HSE06 run on Pt5Pd2Zn (C2/m), neutral Pd vacancy, 32-atom cell finished: electronic density of states near the Fermi level (within about 0.4 eV) = 0.689 states/eV per atom
r2SCAN run on orthorhombic Y4As2PSb (No. 65) finished: electronic density of states near the Fermi level (within about 0.4 eV) = 0.107 states/eV per atom, excess enthalpy over a mechanical mixture of Cmmm Y4As3Sb and Cmmm Y4P3Sb = -7.832 meV/atom
LDA run on Ca3ZnAl3Sn2 (P31m), neutral Zn interstitial, 27-atom cell finished: electronic density of states near the Fermi level (within about 0.4 eV) = 0.347 states/eV per atom
r²SCAN+SOC run on tetragonal HfTiSb (hafnium titanium antimonide) (No. 129) finished: electronic density of states near the Fermi level (within about 0.4 eV) = 0.585 states/eV per atom
PBEsol run on tetragonal TiPd9Te2 (titanium palladium telluride) (No. 123) finished: electronic density of states near the Fermi level (within about 0.4 eV) = 0.760 states/eV per atom
HSE06 run on WSi4C5 (R3m), Ga substituting for Si (site 4 of 4), 1 in 16 (remark: doubtful: the cells may differ in a second way, such as a distortion that only some of them made, so their differences needn't come from the stated change) finished: electronic density of states near the Fermi level (within about 0.4 eV) = 0.139 states/eV per atom
r²SCAN+rVV10 run on W3GeSi5 (Fmm2), Nb substituting for W (next to 3 Ge and 7 Si), 16.7% Nb finished: electronic density of states near the Fermi level (within about 0.4 eV) = 0.204 states/eV per atom
HSE06 run on orthorhombic intermetallic TiCoAl4 (No. 38), neutral vacancy on the cobalt sublattice, cell size N_atoms = 36 finished: electronic density of states near the Fermi level (within about 0.4 eV) = 0.392 states/eV per atom
PBEsol run on tetragonal intermetallic Mn5FeCo4 (No. 123) finished: electronic density of states near the Fermi level (within about 0.4 eV) = 0.963 states/eV per atom, spin polarization near EF = 72.09 %, highest spin moment of any atom = 2.738 μB
r²SCAN+SOC run on monoclinic La3Pd4Ge4 (lanthanum palladium germanide) (No. 12), bismuth-on-germanium substitution (5-fold site), 1 out of 12 finished: electronic density of states near the Fermi level (within about 0.4 eV) = 0.603 states/eV per atom
rev-vdW-DF2 run on VW2B2 (P4/mbm) finished: electronic density of states near the Fermi level (within about 0.4 eV) = 0.453 states/eV per atom
LDA run on trigonal intermetallic Mg3ScZn8 (No. 156) finished: electronic density of states near the Fermi level (within about 0.4 eV) = 0.359 states/eV per atom
r2SCAN run on tetragonal Nb5Te4 (niobium telluride) (No. 87), zinc-on-niobium substitution (12-fold site), 1 out of 25 finished: electronic density of states near the Fermi level (within about 0.4 eV) = 0.437 states/eV per atom
HSE06 run on orthorhombic WTi2IrO8 (tungsten titanium iridium oxide) (No. 35), neutral vacancy on the titanium sublattice (site 2 of 2), cell size N_atoms = 24 finished: electronic density of states near the Fermi level (within about 0.4 eV) = 0.168 states/eV per atom
HSE03 run on monoclinic TaSn3SSe7 (No. 6) finished: electronic density of states near the Fermi level (within about 0.4 eV) = 0.145 states/eV per atom
WC run on triclinic intermetallic SrZn3Ga9 (No. 2), neutral vacancy on the gallium sublattice (next to 10 Ga, 1 Sr and 3 Zn), cell size N_atoms = 26 finished: electronic density of states near the Fermi level (within about 0.4 eV) = 0.351 states/eV per atom